Calculated properties

Mo2VCr2N5 (No. 160) by DFT-PBEsol (remark: doubtful) => E_f -0.60 eV per atom
BaYPt4 (No. 216) by DFT-PBEsol => E_f -0.85 eV per atom